We ran PET-OMAD-S (machine-learned potential) on RbBaP (#216) and found that its Voigt–Reuss–Hill shear modulus is 4.57 GPa, its polycrystalline Young's modulus (Hill) is 12.74 GPa, its C11 is 37.75 GPa, its C12 is 10.74 GPa, its C44 is 1.76 GPa and its Voigt-Reuss-Hill Poisson ratio ν_VRH is 0.393.

We ran HSE12s on Ir2Pb5 (#15) (at the lattice parameters of Ir2In5) and found that its theoretical bandgap is 0.00 eV.

When Al3BP4 (#160) is calculated with revTPSS, the directionally averaged hole effective mass (harmonic mean) is 0.345 m0.

When La2OS2 (P4/nmm) is calculated with TASK, the theoretical lowest direct bandgap is 0.967 eV.

We ran PBEsol on RhNi5Cu4 (#123) and found that its net spin moment is 0.14 μB/atom.

We ran HSE06 on NiAs-type BeSe (at 4 GPa) and found that its theoretical bandgap is 1.02 eV. Experiment gives BeSe (F-43m) at ambient pressure a band gap of 4.0 eV.

When Mn2CuIn (#216) is calculated with LDA, the theoretical bandgap is 0.00 eV.

When MgLa2O4 (#64) (at the lattice parameters of MgIn2O4) is calculated with DD-RSH-CAM, the theoretical lowest direct bandgap is 5.466 eV.

We ran optB88-vdW on Cu2O (Fd-3m) and found that its theoretical lowest direct bandgap is 1.099 eV. Experiment gives Cu2O (Pn-3m) a band gap of 2.1 eV (298 K).

When Mg3Y4Fe2 (#10) is calculated with HSE06 (remark: doubtful: it relaxed to a cell whose proportions differ from the given one's by over 8%), the theoretical bandgap is 0.00 eV.

We ran SevenNet-0 (machine-learned potential) on IrCu12Ga3 (P4/mmm) (remark: without LO-TO splitting) and found that its top zone-centre optical mode is 217 cm-1.

We ran PBEsol on Lu2Ge2O7 (P43212) (remark: without LO-TO splitting) and found that its top zone-centre optical mode is 869 cm-1.

When Rh4AuIn3 (#123) is calculated with PBEsol, the heat of formation is -0.31 eV/atom.

When Ir2Mo2Si3Ge (P4mm) is calculated with PET-OMat-S (machine-learned potential), the heat of formation is -0.19 eV/atom.

We ran r2SCAN on Ta2Ge3 (#12) and found that its mean atomic volume is 16.5 Å³/atom.

We ran PET-OMat-S (machine-learned potential) on TaNb2P3 (Immm) (at 3 GPa) and found that its mean atomic volume is 16.3 Å³/atom.